Q: What does DFT (LDA) give for TiWNiAl₅ in #3?
A: The near-Fermi-level density of states (DOS, window half-width ≈ 0.2 eV) is 0.602 states/eV per atom.

Q: What does HISS give for Al₂TaC₂ in #71 (at 1.5 GPa)?
A: The near-Fermi-level density of states (DOS, window half-width ≈ 0.2 eV) is 0.215 states/eV per atom.

Q: What does DFT-r2SCAN give for Mg₅Y in #65?
A: The near-Fermi-level density of states (DOS, window half-width ≈ 0.2 eV) is 0.547 states/eV per atom.

Q: What does DFT-PBEsol give for HfCrIr₆ in #123?
A: The near-Fermi-level density of states (DOS, window half-width ≈ 0.2 eV) is 0.672 states/eV per atom, the spin polarisation near the Fermi level is 24.92 %, the maximum site-projected spin moment is 0.864 μB, the orbital moment of the most magnetic element is 0.018 μB, the arithmetic mean of the Voigt and Reuss shear moduli is 199.2 GPa and the E_VRH is 496.2 GPa.

Task: estimate the PBEsol+SOC result for HfNbMn₂ in #123.
Answer: near-Fermi-level density of states (DOS, window half-width ≈ 0.2 eV) 0.805 states/eV per atom, maximum site-projected spin moment 0.261 μB and max. abs. orbital moment on a single atom 0.006 μB

Q: What does DFT-HSE06 give for Zr4BN3 in Pm-3m (at 6 GPa)?
A: The near-Fermi-level density of states (DOS, window half-width ≈ 0.2 eV) is 0.267 states/eV per atom.

Task: estimate the MS-PBEl result for Y2CoNi3Si4 in P-4m2.
Answer: near-Fermi-level density of states (DOS, window half-width ≈ 0.2 eV) 0.409 states/eV per atom, spin polarisation near the Fermi level 15.05 % and maximum site-projected spin moment 0.753 μB

Task: estimate the DFT-r2SCAN result for MnPtCu₂ in #123.
Answer: near-Fermi-level density of states (DOS, window half-width ≈ 0.2 eV) 0.211 states/eV per atom, average band velocity magnitude at EF 7.902 10⁵ m/s, spin polarisation near the Fermi level -10.80 %, arithmetic mean of the Voigt and Reuss shear moduli 72.78 GPa, E_VRH 191.2 GPa and C11 236.9 GPa